Simulation summary

Formula & Space group & Functional & Result \\
\hline
tetragonal Ti5Ni4Zn intermetallic & P4/mmm, tetragonal & r2SCAN meta-GGA & E_f -0.31 eV atom⁻¹ \\
tetragonal HfTiCu4Al2 intermetallic & P4/mmm, tetragonal & r2SCAN meta-GGA & 450 nm reflectance 39 %; 550 nm reflectance 41 %; 633 nm reflectance 49 %; 650 nm reflectance 51 % \\
CsGeI3 & C2/m & r2SCAN+rVV10 & E_f -0.93 eV atom⁻¹ \\
monoclinic Ag2CuP4O12 & C2/c, monoclinic & r2SCAN+U & nearest-neighbour bond length d(P–O) 1.48 Å; nearest-neighbour bond length d(Cu–O) 1.94 Å; nearest-neighbour bond length d(Ag–O) 2.30 Å \\
orthorhombic MgIn4Ga intermetallic & Pmmm, orthorhombic & r2SCAN meta-GGA & In 5s PDOS per atom integrated over occupied states 1.3; EF-referenced center of mass of the occupied In 5s partial DOS -5.04 eV; In 5p PDOS per atom integrated over occupied states 2.0; EF-referenced center of mass of the occupied In 5p partial DOS -3.30 eV; Ga 4s PDOS per atom integrated over occupied states 1.3; EF-referenced center of mass of the occupied Ga 4s partial DOS -5.22 eV \\
rhombohedral rubidium lutetium oxide (RbLuO2) & R-3m, rhombohedral & r2SCAN shifted to the HSE06 gap & n⊥c (λ = 589 nm) 1.91; index of refraction for c-polarized light (589 nm) 1.85 \\
trigonal zirconium nickel germanide (Zr2Ni6Ge) & P-3m1, trigonal & r2SCAN meta-GGA & E_f -0.43 eV atom⁻¹ \\
trigonal calcium magnesium bismuth phosphide (CaMg2BiP) & P3m1, trigonal & r2SCAN+rVV10 & B/G 1.48; longitudinal wave velocity 4.66 km/s; transverse elastic wave velocity vt 2.78 km/s; mean acoustic wave velocity 3.08 km/s; Debye temperature TD 312 K; κ_min 0.66 W/(m·K) \\
trigonal Nb3V4Sn2 intermetallic & P-3m1, trigonal & r2SCAN meta-GGA & free-carrier plasma energy without interband screening 1.50 eV; lowest principal unscreened plasma frequency 1.30 eV; lowest-energy plasmon 19.14 eV; solar absorptance αs (opaque) 44 %; visible light transmittance of a 10 nm film 14 %; hyperbolic bandwidth 0.00 eV \\
cubic Rb3(SeO4)F & P-43m, cubic & r2SCAN meta-GGA & me* (DOS) 0.55 m₀; effective conduction band density of states (300 K) 1e+19 cm^-3; energy offset of the second conduction band from the first 2.61 eV; hole effective mass mp* 8.0 m₀; density-of-states mass md* for holes 19 m₀; effective DOS Nv (T = 300 K) 2.1e+21 cm^-3 \\
Hf3RhAu2Al3 & P-62m & r2SCAN meta-GGA & ħω_p 3.03 eV; square root of the mean-square Fermi velocity 4.15 ×10⁵ m/s; ρ0λ product 24.8 ×10⁻¹⁶ Ω m²; ħω_p,min 2.27 eV; max. plasma freq. 4.15 eV; ρλ along the most favorable axis 12.4 ×10⁻¹⁶ Ω m² \\
monoclinic Pu2HCl3 & C2/m, monoclinic & r2SCAN+U & net magnetization 0.00 μ_B/atom \\